First-principles data

When AlN8Sc6Y (space group Cmmm, no. 65) is calculated with BEEF-vdW (remark: doubtful: the gap is so narrow that the bands may be inverted), the average electron effective mass is 0.22 m_e.